Crystal, Space group, Case, Theory, Remark, ΔEf [eV per atom]
Zn2SnGeAs4, Pc, 2 + 2 superlattice, HSE06 hybrid DFT, doubtful: a label or description may not fit the structure that was computed, -0.25